According to LDA, Li₃SbS₃ (space group #148) has a hole effective mass (harmonic mean over directions) of 0.882 m_0. At the PBEsol level, Sc₃YLi₄Te₈ (space group #12) shows a hole effective mass (harmonic mean over directions) of 0.235 m_0, an arithmetic mean of the Voigt and Reuss shear moduli of 29.31 GPa, a Young's modulus E in the Hill approximation of 72.94 GPa, a Poisson's ratio from the Hill-averaged bulk and shear moduli of 0.244 and a v_L (polycrystal) of 4.078 km s⁻¹. According to r²SCAN, SrCu2O2 (space group I41/amd) (+2% biaxial strain in the (001) plane, other dimensions held) has a hole effective mass (harmonic mean over directions) of 0.848 m_0, an E_strain of 4.570 meV/atom and an average in-plane stress (tensile positive) of 2.724 GPa. According to PBEsol, Ag₂LiPSe₄ (space group #82) has a hole effective mass (harmonic mean over directions) of 0.859 m_0. At the SCAN+rVV10 level, C₂₀H₈S₂ (space group #14) (at 1.5 GPa) (remark: doubtful) shows a hole effective mass (harmonic mean over directions) of 3.244 m_0. According to LMBJ, 4H-GeC (space group P63mc) (-3% uniaxial strain along [0001]) has a hole effective mass (harmonic mean over directions) of 0.421 m_0. At the PBEsol level, ordered CoPTe₀.₆₂₅Se₀.₃₇₅ (space group #1) (-3% biaxial strain in (001), no Poisson relaxation) shows a hole effective mass (harmonic mean over directions) of 0.379 m_0, an E_strain of 36.25 meV/atom and an average in-plane stress (tensile positive) of -13.40 GPa. According to PBEsol, Zn₃Mg₃Se₄Te₂ (space group #156) has a hole effective mass (harmonic mean over directions) of 0.288 m_0.